Relaxed structures from a DFT study of a Ga vacancy near the interface of pseudomorphic Al0.25Ga0.75N on GaN(0001)

They can include metastable forms and reference structures, such as a clean host or a free molecule. Learned potentials proposed many of the starting structures, and made any amorphous part.

A periodic cell (Al20Ga139N160, net moment 1 μB), relaxed in r2SCAN:
319
Lattice="12.7344 0 0 0 11.0283 0 0 0 25.7721" pbc="T T T"
N 3.182 1.823 0.673
N 6.365 1.841 0.713
N 9.548 1.839 0.668
N 12.731 1.828 0.718
N 4.784 4.598 0.716
N 7.955 4.597 0.715
N 11.133 4.598 0.718
N 3.19 7.358 0.716
N 6.365 7.351 0.669
N 9.547 7.354 0.716
N 12.721 7.356 0.675
N 1.591 10.104 0.715
N 4.776 10.105 0.714
N 7.958 10.108 0.713
N 11.134 10.106 0.715
N 1.591 4.595 0.975
Ga 1.591 0.917 1.345
Ga 4.776 0.914 1.34
Ga 7.963 0.922 1.336
Ga 11.129 0.917 1.337
Ga 3.226 3.642 1.335
Ga 12.689 3.65 1.347
Ga 9.542 3.67 1.337
Ga 4.782 6.436 1.347
Ga 7.951 6.436 1.341
Ga 11.139 6.434 1.347
Ga 1.583 6.487 1.338
Ga 6.368 9.182 1.34
Ga 12.726 9.192 1.342
Ga 6.373 3.675 1.35
Ga 3.185 9.197 1.352
Ga 9.545 9.189 1.351
N 1.591 0.917 3.299
N 4.773 0.918 3.296
N 7.958 0.919 3.294
N 11.136 0.918 3.295
N 3.19 3.668 3.3
N 6.366 3.675 3.302
N 9.547 3.673 3.295
N 12.724 3.671 3.309
N 1.587 6.443 3.301
N 4.776 6.434 3.3
N 7.954 6.434 3.297
N 11.14 6.434 3.301
N 3.183 9.191 3.303
N 6.366 9.187 3.296
N 9.547 9.189 3.304
N 12.73 9.189 3.297
Ga 3.183 1.831 3.94
Ga 6.367 1.836 3.933
Ga 9.548 1.837 3.936
Ga 12.73 1.831 3.936
Ga 1.59 4.594 3.925
Ga 4.778 4.596 3.937
Ga 7.958 4.595 3.934
Ga 11.134 4.596 3.937
Ga 3.186 7.354 3.938
Ga 6.367 7.352 3.939
Ga 9.546 7.352 3.936
Ga 12.727 7.355 3.941
Ga 1.589 10.107 3.936
Ga 4.776 10.108 3.935
Ga 7.956 10.11 3.933
Ga 11.139 10.11 3.935
N 3.182 1.836 5.891
N 6.366 1.837 5.888
N 9.549 1.838 5.89
N 12.732 1.836 5.89
N 1.591 4.595 5.882
N 4.774 4.595 5.89
N 7.957 4.595 5.889
N 11.14 4.595 5.89
N 3.183 7.352 5.89
N 6.366 7.352 5.892
N 9.548 7.352 5.89
N 12.732 7.352 5.892
N 1.59 10.108 5.89
N 4.774 10.109 5.889
N 7.957 10.109 5.888
N 11.141 10.109 5.889
Ga 1.589 0.917 6.527
Ga 4.775 0.918 6.527
Ga 7.957 0.918 6.526
Ga 11.14 0.918 6.527
Ga -0.001 3.676 6.524
Ga 3.181 3.676 6.525
Ga 6.366 3.675 6.527
Ga 9.548 3.675 6.527
Ga 1.59 6.431 6.525
Ga 4.774 6.433 6.528
Ga 7.957 6.432 6.527
Ga 11.139 6.433 6.528
Ga 3.182 9.19 6.528
Ga 6.366 9.19 6.527
Ga 9.548 9.19 6.527
Ga 12.732 9.191 6.528
N 1.59 0.918 8.48
N 4.774 0.918 8.48
N 7.957 0.918 8.479
N 11.141 0.918 8.48
N 3.182 3.676 8.478
N 6.366 3.675 8.482
N 9.549 3.676 8.48
N 12.733 3.676 8.48
N 1.59 6.432 8.478
N 4.774 6.432 8.48
N 7.957 6.432 8.48
N 11.14 6.433 8.48
N 3.182 9.19 8.482
N 6.366 9.19 8.48
N 9.549 9.19 8.482
N 12.732 9.19 8.48
Ga 3.182 1.838 9.115
Ga 6.366 1.836 9.118
Ga 9.549 1.837 9.116
Ga 12.733 1.837 9.117
Ga 1.591 4.595 9.117
Ga 4.773 4.595 9.118
Ga 7.959 4.595 9.118
Ga 11.14 4.595 9.117
Ga 3.182 7.35 9.118
Ga 6.366 7.352 9.116
Ga 9.549 7.351 9.118
Ga 12.733 7.351 9.115
Ga 1.589 10.109 9.118
Ga 4.775 10.109 9.118
Ga 7.956 10.11 9.118
Ga 11.142 10.11 9.118
N -0.001 1.835 11.072
N 3.183 1.838 11.066
N 6.366 1.835 11.072
N 9.55 1.838 11.067
N 1.593 4.596 11.072
N 4.772 4.596 11.072
N 7.96 4.596 11.072
N 11.139 4.596 11.072
N 3.182 7.349 11.072
N 9.55 7.349 11.072
N -0.001 7.352 11.067
N 6.366 7.352 11.067
N 1.588 10.11 11.072
N 4.777 10.11 11.072
N 7.955 10.11 11.072
N 11.143 10.11 11.072
Ga 1.592 0.92 11.711
Ga 4.773 0.92 11.712
Ga 7.959 0.92 11.712
Ga 11.14 0.92 11.712
Ga 3.182 3.674 11.711
Ga 6.366 3.676 11.701
Ga 9.55 3.674 11.712
Ga 12.733 3.676 11.7
Ga 1.589 6.434 11.711
Ga 4.776 6.434 11.712
Ga 7.956 6.434 11.712
Ga 11.143 6.434 11.711
Ga 3.182 9.19 11.7
Ga 6.366 9.188 11.712
Ga 9.549 9.19 11.701
Ga 12.733 9.188 11.711
N 6.366 3.676 13.646
N 12.733 3.676 13.646
N 3.183 9.19 13.646
N 9.549 9.19 13.647
N 1.622 0.937 13.669
N 4.744 0.937 13.67
N 7.989 0.937 13.67
N 11.11 0.937 13.67
N 3.183 3.64 13.669
N 9.55 3.64 13.67
N 1.56 6.451 13.669
N 4.806 6.451 13.67
N 7.927 6.451 13.67
N 11.172 6.451 13.67
N 6.366 9.154 13.67
N 12.733 9.154 13.669
Ga -0.001 1.838 14.287
Al 3.183 1.838 14.274
Ga 6.367 1.838 14.288
Al 9.55 1.838 14.275
Ga 1.591 4.595 14.286
Ga 4.775 4.595 14.287
Ga 7.958 4.595 14.287
Ga 11.142 4.595 14.287
Al -0.001 7.352 14.274
Ga 3.183 7.353 14.287
Al 6.367 7.352 14.274
Ga 9.55 7.353 14.287
Ga 1.591 10.109 14.286
Ga 4.774 10.109 14.287
Ga 7.958 10.109 14.289
Ga 11.141 10.109 14.287
N 3.184 1.837 16.166
N 9.55 1.838 16.167
N -0.001 1.873 16.241
N 6.367 1.874 16.243
N 1.56 4.577 16.241
N 4.806 4.577 16.241
N 7.928 4.577 16.242
N 11.173 4.577 16.241
N -0.001 7.353 16.166
N 3.183 7.388 16.241
N 6.368 7.353 16.167
N 9.549 7.389 16.242
N 1.622 10.091 16.24
N 4.744 10.091 16.242
N 7.989 10.092 16.244
N 11.11 10.091 16.242
Ga 1.597 0.921 16.846
Ga 4.769 0.922 16.848
Ga 7.965 0.923 16.85
Ga 11.135 0.923 16.848
Al -0.001 3.676 16.842
Ga 3.183 3.668 16.845
Al 6.367 3.676 16.843
Ga 9.55 3.669 16.848
Ga 1.585 6.437 16.845
Ga 4.782 6.437 16.845
Ga 7.952 6.437 16.848
Ga 11.147 6.437 16.845
Ga -0.001 9.184 16.847
Al 3.183 9.191 16.843
Ga 6.367 9.183 16.849
Al 9.55 9.191 16.845
N 0 3.676 18.731
N 6.368 3.676 18.733
N 3.183 9.191 18.733
N 9.55 9.191 18.735
N 1.624 0.935 18.799
N 4.743 0.937 18.803
N 7.992 0.939 18.806
N 11.108 0.938 18.803
N 3.184 3.637 18.8
N 9.55 3.638 18.803
N 1.558 6.453 18.8
N 4.81 6.453 18.799
N 7.926 6.452 18.804
N 11.173 6.453 18.799
N 6.367 9.153 18.805
N 12.733 9.153 18.802
Ga 0.001 1.844 19.407
Al 3.182 1.836 19.404
Ga 6.366 1.845 19.411
Al 9.552 1.839 19.411
Ga 1.586 4.591 19.403
Ga 4.782 4.593 19.405
Ga 7.954 4.591 19.411
Ga 11.148 4.593 19.407
Ga 3.185 7.359 19.404
Al 6.367 7.352 19.407
Ga 9.551 7.359 19.41
Al 12.732 7.352 19.403
Ga 1.596 10.105 19.41
Ga 4.769 10.106 19.41
Ga 7.964 10.107 19.411
Ga 11.136 10.107 19.411
N 3.179 1.833 21.289
N 9.553 1.84 21.3
N 6.368 7.354 21.297
N 12.729 7.35 21.288
N 0.005 1.874 21.358
N 6.365 1.877 21.37
N 1.563 4.577 21.361
N 4.809 4.58 21.358
N 7.926 4.576 21.368
N 11.177 4.581 21.358
N 3.188 7.388 21.357
N 9.549 7.392 21.367
N 1.623 10.085 21.369
N 4.741 10.089 21.368
N 7.991 10.093 21.368
N 11.109 10.092 21.368
Ga 1.597 0.921 21.97
Ga 4.763 0.925 21.972
Ga 7.966 0.927 21.972
Ga 11.142 0.928 21.976
Al 0.008 3.679 21.98
Ga 3.173 3.672 21.967
Al 6.363 3.678 21.972
Ga 9.558 3.672 21.976
Ga 1.584 6.424 21.957
Ga 4.781 6.436 21.965
Ga 7.952 6.437 21.97
Ga 11.148 6.435 21.97
Al 3.182 9.184 21.971
Ga 6.367 9.184 21.97
Al 9.55 9.192 21.972
Ga 12.731 9.177 21.97
N 12.616 3.607 23.825
N 1.623 0.922 23.93
N 4.745 0.925 23.931
N 7.993 0.942 23.931
N 11.105 0.932 23.932
N 3.346 3.536 23.869
N 9.543 3.642 23.932
N 6.373 3.68 23.867
N 4.818 6.457 23.927
N 7.921 6.455 23.928
N 11.162 6.457 23.929
N 1.551 6.658 23.864
N 6.37 9.148 23.929
N 3.188 9.192 23.867
N 9.544 9.19 23.866
N 12.721 9.155 23.93
Al 3.172 1.806 24.55
Ga 6.364 1.845 24.528
Al 9.554 1.844 24.537
Ga 0.014 1.852 24.534
Ga 4.781 4.609 24.538
Ga 7.957 4.597 24.532
Ga 11.163 4.6 24.535
Ga 3.206 7.353 24.54
Al 6.371 7.354 24.541
Ga 9.542 7.358 24.532
Ga 1.589 10.096 24.53
Ga 4.778 10.1 24.532
Ga 7.961 10.111 24.53
Ga 11.128 10.112 24.532
Al 12.693 7.359 24.554

A periodic cell (Al20Ga139N160, charge +2, net moment 1 μB), relaxed in r2SCAN:
319
Lattice="12.7344 0 0 0 11.0283 0 0 0 25.7721" pbc="T T T"
N 6.357 1.839 0.702
N 9.558 1.837 0.658
N 0.026 1.876 0.698
N 3.151 1.877 0.654
N 4.732 4.595 0.697
N 7.956 4.594 0.695
N 11.187 4.594 0.697
N 0.023 7.303 0.655
N 3.159 7.311 0.699
N 6.356 7.351 0.658
N 9.559 7.352 0.702
N 1.591 10.106 0.705
N 4.753 10.108 0.694
N 7.96 10.109 0.701
N 11.159 10.105 0.695
Ga 4.768 0.92 1.33
Ga 7.962 0.92 1.333
Ga 11.136 0.918 1.33
Ga 6.369 3.67 1.34
Ga 9.546 3.663 1.329
Ga 4.785 6.438 1.35
Ga 7.952 6.441 1.333
Ga 11.14 6.436 1.35
Ga 0.004 9.179 1.336
Ga 3.177 9.187 1.347
Ga 6.364 9.19 1.331
Ga 9.55 9.194 1.343
Ga 1.594 0.913 1.351
Ga 3.232 3.639 1.404
Ga 12.687 3.648 1.413
Ga 1.584 6.483 1.407
N 1.592 0.912 3.29
N 4.764 0.921 3.277
N 7.959 0.924 3.281
N 11.147 0.92 3.277
N 0.004 3.676 3.321
N 3.177 3.674 3.314
N 6.36 3.679 3.283
N 9.555 3.676 3.276
N 1.589 6.424 3.317
N 4.776 6.432 3.289
N 7.956 6.434 3.281
N 11.142 6.432 3.289
N 0 9.176 3.281
N 3.181 9.179 3.288
N 6.364 9.191 3.28
N 9.551 9.192 3.287
Ga 6.365 1.836 3.931
Ga 9.55 1.837 3.934
Ga 7.959 4.597 3.93
Ga 6.372 7.357 3.938
Ga 9.543 7.356 3.936
Ga 1.59 10.097 3.94
Ga 4.776 10.107 3.933
Ga 7.957 10.112 3.93
Ga 11.141 10.107 3.933
Ga 0 1.817 3.954
Ga 3.181 1.818 3.958
Ga 1.591 4.591 3.974
Ga 4.789 4.604 3.954
Ga 11.126 4.603 3.953
Ga 3.199 7.354 3.956
Ga 12.717 7.354 3.959
N -0.001 1.835 5.89
N 3.182 1.836 5.892
N 6.365 1.837 5.877
N 9.551 1.837 5.878
N 1.591 4.593 5.902
N 4.774 4.594 5.889
N 7.958 4.593 5.876
N 11.141 4.593 5.889
N -0.001 7.349 5.893
N 3.183 7.349 5.891
N 6.366 7.351 5.882
N 9.55 7.35 5.88
N 1.591 10.106 5.883
N 4.773 10.108 5.878
N 7.958 10.108 5.877
N 11.143 10.108 5.878
Ga 1.59 0.913 6.54
Ga 4.779 0.915 6.534
Ga 7.957 0.917 6.526
Ga 11.138 0.915 6.534
Ga 3.186 3.673 6.544
Ga 6.37 3.672 6.533
Ga 9.546 3.672 6.533
Ga 12.73 3.672 6.544
Ga 1.591 6.434 6.545
Ga 4.778 6.433 6.539
Ga 7.958 6.431 6.529
Ga 11.136 6.433 6.539
Ga 3.184 9.191 6.536
Ga 6.367 9.19 6.529
Ga 9.548 9.19 6.529
Ga 12.732 9.191 6.536
N 1.59 0.916 8.482
N 4.775 0.917 8.478
N 7.957 0.917 8.473
N 11.141 0.917 8.478
N 3.183 3.674 8.485
N 6.367 3.674 8.48
N 9.549 3.674 8.477
N 12.732 3.674 8.487
N 1.591 6.432 8.485
N 4.775 6.431 8.482
N 7.958 6.431 8.476
N 11.14 6.431 8.482
N 3.183 9.189 8.482
N 6.366 9.189 8.475
N 9.549 9.189 8.477
N 12.733 9.189 8.48
Ga 3.184 1.834 9.125
Ga 6.368 1.834 9.123
Ga 9.548 1.836 9.121
Ga 12.732 1.833 9.127
Ga 1.592 4.593 9.129
Ga 4.776 4.594 9.127
Ga 7.959 4.595 9.123
Ga 11.138 4.594 9.127
Ga 3.184 7.35 9.127
Ga 6.368 7.352 9.121
Ga 9.548 7.35 9.123
Ga 12.732 7.351 9.125
Ga 1.589 10.107 9.126
Ga 4.777 10.108 9.124
Ga 7.957 10.109 9.121
Ga 11.141 10.108 9.124
N 3.183 1.835 11.071
N 6.367 1.833 11.073
N 9.549 1.836 11.069
N 12.733 1.833 11.076
N 1.593 4.594 11.078
N 4.773 4.595 11.076
N 7.96 4.595 11.074
N 11.138 4.595 11.076
N 3.183 7.348 11.076
N 9.549 7.349 11.074
N 6.367 7.351 11.069
N 12.733 7.351 11.071
N 1.589 10.108 11.075
N 4.778 10.108 11.074
N 7.956 10.109 11.073
N 11.143 10.108 11.074
Ga 1.592 0.917 11.716
Ga 4.774 0.918 11.716
Ga 7.959 0.918 11.716
Ga 11.138 0.918 11.716
Ga 3.184 3.672 11.716
Ga 6.367 3.674 11.705
Ga 9.548 3.672 11.716
Ga 12.732 3.674 11.705
Ga 1.589 6.433 11.716
Ga 4.778 6.433 11.715
Ga 7.956 6.432 11.716
Ga 11.141 6.433 11.715
Ga 3.183 9.19 11.705
Ga 6.367 9.187 11.716
Ga 9.549 9.189 11.705
Ga 12.732 9.188 11.716
N 1.622 0.934 13.673
N 4.745 0.934 13.674
N 7.989 0.935 13.676
N 11.108 0.934 13.674
N 3.184 3.638 13.675
N 9.548 3.638 13.674
N 6.368 3.673 13.651
N 12.731 3.674 13.652
N 7.927 6.449 13.676
N 1.56 6.45 13.675
N 4.807 6.45 13.673
N 11.17 6.45 13.673
N 3.183 9.19 13.651
N 6.367 9.153 13.676
N 9.549 9.188 13.652
N 12.732 9.154 13.674
Al 3.183 1.833 14.272
Ga 6.367 1.836 14.29
Al 9.549 1.836 14.278
Ga 12.732 1.834 14.284
Ga 1.59 4.593 14.283
Ga 4.777 4.594 14.284
Ga 7.958 4.593 14.289
Ga 11.138 4.594 14.284
Ga 3.185 7.352 14.284
Al 6.367 7.351 14.277
Ga 9.549 7.351 14.29
Al 12.731 7.352 14.272
Ga 1.591 10.107 14.288
Ga 4.775 10.108 14.289
Ga 7.958 10.108 14.29
Ga 11.14 10.107 14.289
N 3.183 1.83 16.169
N 9.55 1.837 16.176
N 12.732 1.867 16.243
N 1.56 4.575 16.244
N 4.81 4.577 16.244
N 11.168 4.577 16.244
N 3.187 7.389 16.243
N 6.367 7.352 16.176
N 12.728 7.353 16.168
N 1.621 10.088 16.25
N 4.744 10.09 16.25
N 11.11 10.09 16.25
N 6.366 1.872 16.251
N 7.927 4.575 16.25
N 9.549 7.387 16.251
N 7.989 10.091 16.251
Ga 1.596 0.92 16.842
Ga 4.769 0.919 16.846
Ga 7.963 0.921 16.847
Ga 11.135 0.92 16.846
Ga 3.189 3.663 16.824
Al 6.368 3.674 16.843
Ga 9.548 3.668 16.847
Al 12.727 3.671 16.823
Ga 1.584 6.442 16.823
Ga 4.781 6.435 16.841
Ga 7.952 6.434 16.847
Ga 11.146 6.435 16.843
Al 3.184 9.189 16.841
Ga 6.366 9.183 16.847
Al 9.549 9.19 16.845
Ga 12.731 9.182 16.844
N 6.367 3.675 18.744
N 12.723 3.668 18.718
N 3.183 9.188 18.741
N 9.551 9.191 18.744
N 1.623 0.936 18.811
N 4.74 0.935 18.814
N 7.991 0.938 18.813
N 11.11 0.936 18.814
N 3.191 3.63 18.785
N 9.549 3.637 18.815
N 4.807 6.45 18.81
N 7.925 6.449 18.814
N 11.174 6.449 18.811
N 1.557 6.46 18.784
N 12.732 9.149 18.811
N 6.364 9.153 18.814
Ga 1.587 4.591 19.315
Al 3.182 1.838 19.396
Ga 6.365 1.842 19.405
Al 9.55 1.836 19.406
Ga 12.733 1.845 19.395
Ga 4.778 4.589 19.392
Ga 7.952 4.59 19.409
Ga 11.148 4.588 19.396
Al 0.001 7.348 19.395
Ga 3.18 7.355 19.39
Al 6.366 7.353 19.402
Ga 9.549 7.358 19.401
Ga 1.595 10.102 19.399
Ga 4.767 10.105 19.408
Ga 7.963 10.106 19.405
Ga 11.138 10.104 19.407
N 9.555 1.836 21.304
N 3.173 1.852 21.304
N 1.561 4.575 21.252
N 0.011 7.334 21.303
N 6.364 7.354 21.3
N 0.007 1.892 21.379
N 6.36 1.875 21.375
N 4.79 4.572 21.374
N 7.923 4.571 21.385
N 11.193 4.569 21.381
N 3.17 7.372 21.371
N 9.553 7.391 21.371
N 1.623 10.085 21.37
N 4.728 10.09 21.383
N 7.991 10.092 21.372
N 11.121 10.091 21.381
Ga 1.595 0.914 21.95
Al 0.056 3.706 21.901
Ga 3.133 3.698 21.903
Ga 1.588 6.373 21.903
Ga 4.782 6.437 21.948
Ga 4.756 0.93 21.961
Ga 7.963 0.925 21.962
Ga 11.146 0.929 21.96
Al 6.351 3.674 21.966
Ga 9.56 3.667 21.96
Ga 7.952 6.439 21.961
Ga 11.145 6.434 21.951
Ga 0.007 9.165 21.96
Al 3.172 9.171 21.963
Ga 6.364 9.189 21.962
Al 9.553 9.195 21.965
N 0.305 3.845 23.844
N 1.619 0.913 23.92
N 4.676 0.991 23.932
N 7.993 0.96 23.928
N 11.163 0.978 23.932
N 9.607 3.648 23.931
N 6.303 3.688 23.872
N 2.867 3.809 23.907
N 1.555 6.084 23.908
N 11.171 6.447 23.917
N 4.809 6.453 23.917
N 7.921 6.462 23.925
N 0.033 9.062 23.93
N 3.15 9.114 23.869
N 6.352 9.17 23.927
N 9.563 9.206 23.864
N 1.57 4.575 24.37
Ga 6.348 1.845 24.522
Al 9.569 1.843 24.532
Ga 0.067 1.885 24.522
Al 3.097 1.883 24.532
Ga 4.703 4.629 24.521
Ga 7.952 4.601 24.514
Ga 11.213 4.621 24.521
Al 0.007 7.247 24.533
Ga 3.172 7.262 24.522
Al 6.364 7.365 24.531
Ga 9.549 7.366 24.521
Ga 1.591 10.075 24.525
Ga 4.738 10.108 24.513
Ga 7.962 10.121 24.521
Ga 11.172 10.096 24.514

A periodic cell (Al20Ga139N160, charge +1, net moment 2 μB), relaxed in r2SCAN:
319
Lattice="12.7344 0 0 0 11.0283 0 0 0 25.7721" pbc="T T T"
N 3.184 1.822 0.677
N 6.367 1.84 0.714
N 9.55 1.839 0.669
N 12.732 1.827 0.721
N 4.786 4.597 0.717
N 7.957 4.596 0.716
N 11.134 4.598 0.721
N 3.192 7.359 0.718
N 6.367 7.352 0.67
N 9.547 7.354 0.716
N 12.721 7.358 0.677
N 1.592 10.104 0.716
N 4.777 10.105 0.716
N 7.959 10.109 0.714
N 11.136 10.107 0.716
N 1.591 4.593 0.868
Ga 1.596 0.916 1.345
Ga 4.776 0.917 1.34
Ga 7.964 0.922 1.335
Ga 11.132 0.919 1.339
Ga 3.196 3.661 1.31
Ga 6.371 3.675 1.349
Ga 9.546 3.669 1.339
Ga 12.723 3.668 1.326
Ga 1.586 6.449 1.311
Ga 4.782 6.436 1.344
Ga 7.953 6.436 1.339
Ga 11.143 6.436 1.347
Ga 6.369 9.182 1.338
Ga 12.731 9.188 1.341
Ga 3.186 9.192 1.35
Ga 9.548 9.189 1.35
N 1.591 0.918 3.3
N 4.774 0.918 3.297
N 7.959 0.919 3.294
N 11.136 0.918 3.297
N 3.189 3.669 3.289
N 6.367 3.675 3.303
N 9.546 3.673 3.296
N 12.725 3.671 3.298
N 1.587 6.442 3.289
N 4.776 6.434 3.299
N 7.954 6.434 3.297
N 11.14 6.435 3.301
N 3.182 9.191 3.303
N 6.366 9.187 3.296
N 9.547 9.19 3.304
N 12.73 9.19 3.297
Ga 3.182 1.837 3.934
Ga 6.364 1.837 3.933
Ga 9.546 1.838 3.937
Ga 12.729 1.836 3.931
Ga 1.589 4.595 3.91
Ga 4.771 4.594 3.93
Ga 7.956 4.596 3.934
Ga 11.137 4.594 3.932
Ga 3.179 7.351 3.931
Ga 6.364 7.352 3.938
Ga 9.545 7.352 3.936
Ga 12.731 7.353 3.935
Ga 1.587 10.108 3.935
Ga 4.774 10.109 3.934
Ga 7.954 10.11 3.933
Ga 11.138 10.109 3.935
N 3.183 1.837 5.888
N 6.366 1.837 5.887
N 9.549 1.837 5.889
N 12.733 1.837 5.886
N 1.591 4.595 5.875
N 4.774 4.595 5.886
N 7.958 4.595 5.888
N 11.141 4.595 5.886
N 3.183 7.351 5.886
N 6.366 7.352 5.89
N 9.549 7.352 5.889
N 12.733 7.352 5.888
N 1.59 10.108 5.888
N 4.775 10.108 5.888
N 7.957 10.109 5.888
N 11.141 10.109 5.889
Ga 1.592 0.918 6.526
Ga 4.776 0.918 6.527
Ga 7.959 0.918 6.528
Ga 11.143 0.918 6.527
Ga 0.003 3.676 6.522
Ga 3.182 3.677 6.522
Ga 6.367 3.675 6.527
Ga 9.551 3.676 6.527
Ga 1.592 6.43 6.522
Ga 4.775 6.432 6.526
Ga 7.959 6.432 6.529
Ga 11.143 6.432 6.526
Ga 0 9.189 6.527
Ga 3.184 9.189 6.527
Ga 6.368 9.19 6.528
Ga 9.551 9.19 6.528
N 1.589 0.919 8.477
N 4.773 0.919 8.478
N 7.956 0.919 8.479
N 11.14 0.919 8.478
N 3.181 3.676 8.475
N 6.365 3.676 8.48
N 9.549 3.676 8.478
N 12.733 3.676 8.477
N 1.59 6.432 8.475
N 4.773 6.433 8.477
N 7.957 6.433 8.479
N 11.14 6.433 8.477
N 3.181 9.19 8.48
N 6.365 9.19 8.479
N 9.548 9.19 8.481
N 12.732 9.19 8.478
Ga 3.18 1.839 9.117
Ga 6.364 1.837 9.121
Ga 9.547 1.838 9.119
Ga 12.731 1.837 9.119
Ga 1.589 4.596 9.119
Ga 4.77 4.595 9.12
Ga 7.957 4.595 9.121
Ga 11.139 4.595 9.12
Ga 3.18 7.35 9.12
Ga 6.363 7.352 9.119
Ga 9.548 7.351 9.121
Ga 12.732 7.351 9.117
Ga 1.587 10.11 9.12
Ga 4.773 10.11 9.121
Ga 7.954 10.11 9.122
Ga 11.14 10.11 9.121
N 3.182 1.838 11.065
N 6.366 1.835 11.071
N 9.549 1.838 11.066
N 12.733 1.835 11.07
N 1.593 4.596 11.07
N 4.771 4.596 11.07
N 7.96 4.596 11.072
N 11.139 4.596 11.071
N 3.182 7.349 11.07
N 9.549 7.349 11.072
N 6.365 7.352 11.066
N 12.733 7.352 11.065
N 1.588 10.111 11.071
N 4.776 10.11 11.071
N 7.955 10.111 11.072
N 11.143 10.111 11.071
Ga 1.593 0.92 11.715
Ga 4.773 0.92 11.716
Ga 7.96 0.92 11.716
Ga 11.14 0.92 11.716
Ga -0.001 3.676 11.704
Ga 3.183 3.674 11.715
Ga 6.366 3.676 11.704
Ga 9.55 3.674 11.716
Ga 1.59 6.434 11.715
Ga 4.776 6.434 11.715
Ga 7.957 6.434 11.716
Ga 11.144 6.434 11.715
Ga -0.001 9.188 11.715
Ga 3.183 9.19 11.704
Ga 6.366 9.188 11.716
Ga 9.55 9.19 11.705
N 6.365 3.676 13.647
N 12.733 3.676 13.646
N 3.182 9.19 13.646
N 9.549 9.19 13.647
N 1.621 0.937 13.67
N 4.743 0.937 13.67
N 7.988 0.937 13.67
N 11.11 0.937 13.67
N 3.182 3.64 13.67
N 9.549 3.64 13.67
N 1.559 6.451 13.67
N 4.805 6.451 13.67
N 7.926 6.451 13.67
N 11.172 6.451 13.67
N 6.365 9.155 13.67
N 12.732 9.154 13.669
Al 3.182 1.838 14.277
Ga 6.365 1.838 14.291
Al 9.549 1.838 14.278
Ga 12.732 1.838 14.291
Ga 1.59 4.595 14.29
Ga 4.774 4.595 14.29
Ga 7.957 4.595 14.291
Ga 11.141 4.595 14.29
Ga 3.182 7.353 14.29
Al 6.366 7.352 14.278
Ga 9.549 7.353 14.291
Al 12.733 7.352 14.277
Ga 1.59 10.109 14.29
Ga 4.773 10.109 14.291
Ga 7.957 10.109 14.292
Ga 11.14 10.109 14.291
N 3.183 1.837 16.168
N 9.549 1.838 16.169
N 6.366 1.873 16.244
N 12.733 1.873 16.244
N 1.56 4.577 16.243
N 4.805 4.577 16.243
N 7.927 4.577 16.243
N 11.172 4.577 16.243
N -0.001 7.352 16.168
N 3.183 7.388 16.243
N 6.367 7.353 16.168
N 9.549 7.388 16.243
N 1.621 10.091 16.242
N 4.743 10.091 16.244
N 7.989 10.092 16.245
N 11.11 10.091 16.244
Ga 1.597 0.921 16.848
Ga 4.769 0.922 16.85
Ga 11.134 0.922 16.849
Ga 3.183 3.668 16.848
Al 6.366 3.676 16.845
Ga 9.549 3.668 16.849
Al 12.733 3.676 16.844
Ga 1.585 6.437 16.848
Ga 4.781 6.437 16.848
Ga 11.147 6.437 16.847
Ga -0.001 9.183 16.849
Al 3.182 9.19 16.845
Al 9.549 9.19 16.846
Ga 7.964 0.923 16.852
Ga 7.952 6.437 16.85
Ga 6.366 9.183 16.851
N -0.001 3.676 18.736
N 6.367 3.675 18.736
N 3.182 9.191 18.735
N 9.549 9.191 18.737
N 1.624 0.935 18.802
N 4.742 0.937 18.805
N 7.991 0.939 18.808
N 11.107 0.937 18.805
N 3.183 3.637 18.804
N 9.549 3.638 18.804
N 1.558 6.452 18.803
N 4.809 6.453 18.802
N 7.925 6.452 18.806
N 11.173 6.454 18.801
N 6.366 9.153 18.806
N 12.733 9.152 18.805
Ga 0 1.841 19.404
Al 3.182 1.836 19.406
Ga 6.365 1.845 19.412
Al 9.55 1.839 19.411
Ga 1.587 4.592 19.402
Ga 4.782 4.593 19.406
Ga 7.952 4.592 19.411
Ga 11.145 4.594 19.403
Ga 3.185 7.359 19.406
Al 6.367 7.353 19.408
Ga 9.549 7.359 19.41
Al 12.732 7.352 19.405
Ga 1.596 10.104 19.411
Ga 4.768 10.106 19.411
Ga 7.963 10.107 19.411
Ga 11.136 10.106 19.411
N 3.179 1.834 21.293
N 9.552 1.84 21.301
N 12.73 7.349 21.292
N 6.368 7.353 21.298
N 0.004 1.872 21.36
N 6.364 1.877 21.372
N 1.562 4.577 21.369
N 4.808 4.58 21.361
N 7.926 4.576 21.369
N 11.174 4.58 21.359
N 3.187 7.387 21.361
N 9.55 7.391 21.369
N 1.623 10.085 21.371
N 4.741 10.089 21.369
N 7.991 10.093 21.37
N 11.109 10.091 21.37
Al 0.006 3.679 21.949
Ga 1.598 0.919 21.969
Ga 4.764 0.923 21.971
Ga 7.965 0.926 21.971
Ga 11.14 0.925 21.972
Ga 3.175 3.673 21.963
Al 6.364 3.678 21.971
Ga 9.554 3.672 21.971
Ga 1.586 6.426 21.962
Ga 4.782 6.436 21.966
Ga 7.952 6.437 21.969
Ga 11.148 6.437 21.968
Al 3.183 9.184 21.972
Ga 6.367 9.184 21.969
Al 9.549 9.192 21.971
Ga 12.732 9.177 21.971
N 12.572 3.582 23.815
N 1.624 0.923 23.931
N 4.746 0.926 23.932
N 7.993 0.943 23.931
N 11.105 0.934 23.932
N 3.357 3.531 23.873
N 9.544 3.641 23.932
N 6.374 3.679 23.868
N 4.819 6.458 23.928
N 7.922 6.455 23.93
N 11.162 6.458 23.93
N 1.553 6.655 23.872
N 6.371 9.149 23.93
N 3.19 9.192 23.869
N 9.545 9.191 23.867
N 12.721 9.155 23.932
Ga 0.014 1.822 24.548
Ga 6.364 1.845 24.527
Al 9.552 1.843 24.538
Ga 4.789 4.614 24.543
Ga 7.955 4.598 24.531
Ga 11.137 4.614 24.548
Ga 3.207 7.352 24.543
Al 6.372 7.355 24.539
Ga 9.54 7.36 24.531
Ga 1.592 10.091 24.529
Ga 4.779 10.1 24.532
Ga 7.961 10.112 24.529
Ga 11.128 10.11 24.532
Al 3.175 1.799 24.557
Al 12.695 7.36 24.558
